At the GGA-PBEsol level, W₂CrMoO₁₂ in No. 44 (16 GPa) shows a first-shell Mo bond distance (max.) of 1.861 angstrom and a (V − V0)/V0 of -9.014 %.

According to r²SCAN+rVV10, Ga₂AlPSb₂ in No. 156 has a density of states N(E) averaged over approximately EF ± 0.2 eV of 0.029 states/eV per atom.

According to PBE+D3(BJ), 2H-WSSe has a low-frequency dielectric constant of 12.6.

At the LDA level, Sr₄ICl₇ in No. 6 shows a lowest zone-center optical phonon frequency (negative if imaginary) of 49.03 cm^-1, an ε∞ (isotropic average) of 3.703 and an isotropically averaged refractive index n(λ → ∞) of 1.924.